First-principles data

Crystal  Symmetry  System  Theory  Remark  Electron work function [eV]
GaInYLa  F-43m, #216  (110) surface plane, 7.9 Å thick  GGA-PBEsol  -  3.46
Zn5Pd  Cmmm, #65  (010) surface plane, 17.3 Å thick  AM05  -  3.39
Ir4TiSc3  P4/mmm, #123  (110) surface plane, 6.6 Å thick  r2SCAN+SOC  -  4.28
AlOsMoLi  F-43m, #216  (110) surface plane, 8.5 Å thick  HSE  -  4.03
VHf2C3  I4/mmm, #139  (110) surface plane, 9.0 Å thick  GGA-PBEsol  -  3.86
Hg2La  -  (11-20) surface slab, thickness ≈ 8 Å, Ga substituted for the outermost Hg  DFT-LDA  -  4.03
Zr3TaN2  Cmcm  (100) surface, 11.4 Å film  r2SCAN+D3(BJ)-ATM  -  3.32
CuAuYSi2  I-4m2, #119  (100) surface plane, 12.1 Å thick  GGA-PBEsol  -  4.27
Fe2LaSi  -  (11-20) surface slab, ca. 8 Å thick, in the ordered crystal's own setting, outermost Fe sites occupied by Mn  HSE12s  doubtful  3.67
Sc3AsSe2  C2/m, #12  (010) surface plane, 17.2 Å thick  r²SCAN  -  3.41
SnPtLu  P-62m, #189  (10-10) surface plane, 19.1 Å thick  GGA-PBEsol  -  3.72
SnCu4Au4  I4/m, #87  (001) surface plane, 4.3 Å thick  r²SCAN  doubtful  4.84
Ag4NiSc5  -  (110) surface slab, approximately 9 Å thick, indexed in the unit cell of the ordered structure  HSE  doubtful: this k-mesh is coarse for a metal  3.48
Pd3PtW2  -  (110) surface slab, approximately 9 Å thick, indexed in the unit cell of the ordered structure  optB86b-vdW  -  5.31
MoNi4  I4/m  (101) surface, 11.9 Å film  rev-vdW-DF2  -  5.01
In3Zr  -  (100) surface slab, thickness ≈ 11 Å, Al substituted for the outermost In  GGA-PBEsol  -  4.16
CuTi5  Cmmm, #65  (100) surface plane, 6.0 Å thick  optB88-vdW  -  3.99
CrB-type YGe  -  (100) surface plane, 8.5 Å thick  r2SCAN+rVV10  -  3.92
RuLa3Te  C2/m, #12  (010) surface plane, 6.5 Å thick  HSE  -  2.72
Al2Th2C3  Pnnm, #58  (010) surface plane, 11.5 Å thick  r2SCAN+SOC  -  2.98
Hf2PbC  P63/mmc  (11-20) surface, 6.7 Å film  EV93  -  3.10
Mo3TaS4Se4  Pm, #6  2D form, 2L  HSE06+D3(BJ)  doubtful  5.67
MgScIrNi  F-43m  (110) surface, 6.6 Å film  r2SCAN+rVV10  -  4.17
VTaSi  Pnma, #62  (001) surface plane, 3.9 Å thick  r²SCAN  -  4.56
Al5CuPtCo  P4mm, #99  (110) surface plane, 4.0 Å thick  GGA-PBEsol  -  4.62
ordered NiTe0.5Se1.5  -  2D form  HSE03  -  4.79
Ru2LaSb2  -  (101) surface slab, ca. 8 Å thick, in the ordered crystal's own setting, outermost Sb sites occupied by Bi  optB86b-vdW  -  4.43
NbFe2In  Fm-3m  (110) surface, 8.6 Å film  GGA-PBEsol  -  4.58
Bi2Y3S  P-3m1, #164  (10-10) surface plane, 14.6 Å thick  HSE  -  3.34
WTaGe  P-62m, #189  (10-10) surface plane, 12.2 Å thick  r2SCAN+SOC  -  4.63
Ru2YbGe2  I4/mmm, #139  (100) surface plane, 6.3 Å thick  GGA-PBEsol  -  4.35
Ti5Te4  I4/m, #87  (101) surface plane, 6.9 Å thick  DFT-LDA  -  3.84